| Formula | Symmetry | observed | Theory | Result |
|---|---|---|---|---|
| Han purple | No. 87 | - | DFT (r2SCAN) | ΔE_f -2.69 eV/atom |
| boron subphosphide | No. 166 | formation enthalpy -129.7 kJ/mol (298 K, from white phosphorus; uncertainty up to 25 kcal/mol; assumed Debye temperature used, vapour equilibrium) | the RPA on formation and cohesion (on PBEsol's orbitals) | E_coh (RPA) 5.52 eV/atom; formation energy from exact exchange plus RPA correlation (EXX+RPA) -0.33 eV/atom |
| LiMo2O4 | No. 2 | - | r²SCAN+rVV10 | bulk modulus 110 GPa |
| SrRuSi3 | No. 107 | - | DFT (PBE) | volume per atom 18.4 A^3/atom |
| In2V2O7 | C2 | - | r²SCAN+U | site magnetic moment (max.) 0.76 μB; magnetization 0.13 T; energetic preference for ferromagnetism over the lowest-lying alternative ordering 3 meV per magnetic atom |
| CsOsO3 | P-6m2 | - | DFT (r2SCAN) | ΔE_f -1.44 eV/atom |
| ScSbTe3 | R3m | - | r²SCAN+D4 | volume per atom 31.4 A^3/atom |
| LiMnO2 | Pnma | LiMnO2 (orthorhombic, Pmmn): density 4.2 g/cm³ | r²SCAN+U+rVV10 | mass density 4.33 g cm⁻³; energy above the lowest-energy combination of other phases 25 meV per atom |
| XeKr | No. 225 | - | DFT (PBE) | calculated E_g 6.38 eV |
| RbLiBeO2 | Pbcm | - | r²SCAN+rVV10 | ΔE_f -2.17 eV/atom |
| EuPt2In | No. 62 | - | DFT (PBE) | site magnetic moment (max.) 6.66 μB; magnetization 0.88 T; magnitude of the spin polarization at the Fermi level 63 %; energetic preference for ferromagnetism over the lowest-lying alternative ordering 4 meV per magnetic atom |
| CoMn2F6 | Pnnm | - | r²SCAN+U | mass density 4.11 g cm⁻³; energy above the lowest-energy combination of other phases 2 meV per atom |
| KFe2SbO5 | No. 13 | - | r²SCAN+U | mass density 4.31 g cm⁻³; energy above the lowest-energy combination of other phases 63 meV per atom |
| chloranil (C6O2Cl4) | - | - | r²SCAN+D4 | calculated E_g 1.55 eV |
| Pb2YSbO6 | No. 15 | - | DFT (PBE) | ΔE_f -1.85 eV/atom |
| CuMn2GaTe4 | I-42m | - | r²SCAN+rVV10 | calculated E_g 1.14 eV |
| Th2SbON | No. 119 | - | hybrid DFT (HSE06) | calculated direct band gap 1.01 eV |
| Ca2Y2SiS3 | Pmmn | - | DFT (r2SCAN) | shear modulus 43.8 GPa; Young's modulus (Y) 107 GPa |
| Tl2NiMnO6 | No. 225 | - | DFT (PBE) | volume per atom 11.2 A^3/atom |
| ThScPd | No. 62 | - | DFT (r2SCAN) | ΔE_f -0.54 eV/atom |
| silver(II) sulfate | No. 15 | - | DFT (r2SCAN) | ΔE_f -0.97 eV/atom |
| Tl6AsCl3 | R-3c | - | r²SCAN+rVV10 | mass density 7.26 g cm⁻³; energy above the lowest-energy combination of other phases 129 meV per atom; atomisation energy per atom 2.72 eV/atom |
| BiMnNbO6 | No. 149 | - | DFT (r2SCAN) | magnetic moment per atom 0.00 μB per atom |
| CdThBr6 | R3 | - | r²SCAN+D4 | volume per atom 34.8 A^3/atom |
| KAgV2O6 | No. 15 | - | r²SCAN+U | magnetic moment per atom 0.00 μB per atom |
| ErRh2In | No. 225 | - | DFT (PBE) | volume per atom 18.0 A^3/atom |
| NaCu3Se2 | P2/c | - | hybrid DFT (HSE06) | calculated E_g 1.22 eV |
| CaFe2SiO6 | C2 | - | DFT (r2SCAN) | ΔE_f -2.46 eV/atom |
| CaSiS3 | No. 19 | - | hybrid DFT (HSE06) | calculated E_g 3.81 eV |
| D019 V3Sn | No. 194 | V3Sn (cubic, Pm-3n): formation enthalpy -66.9 kJ/mol, or -0.173 eV/atom (298 K) | DFT (PBE) | ΔE_f -0.02 eV/atom |
| Sr2MnFeO6 | No. 225 | - | r²SCAN+U | magnetic moment per atom 0.74 μB per atom |
| LiNiFeF6 | Cm | - | DFT (PBE) | volume per atom 11.4 A^3/atom |